Calculated properties

ωB97X-D3(BJ) gives gaseous Hf(OiPr)3⁺ (singlet, cation of: triisopropoxohafnium) a centre-to-ligand Hf–O distance of 1.873 angstrom and an angle O-Hf-O of 112 degrees.

r2SCAN+rVV10 gives 5-layer WS2 with AbA BcB AbA BaB AcA stacking (sites labeled bottom to top, uppercase for anions and lowercase for cations) a vertical distance between the adjacent surface atomic planes of layers 1 and 2, counted from the bottom of 3.128 angstrom, a vertical distance between the adjacent surface atomic planes of layers 2 and 3, counted from the bottom of 3.119 angstrom, a vertical distance between the adjacent surface atomic planes of layers 3 and 4, counted from the bottom of 3.127 angstrom and a vertical distance between the adjacent surface atomic planes of layers 4 and 5, counted from the bottom of 3.128 angstrom.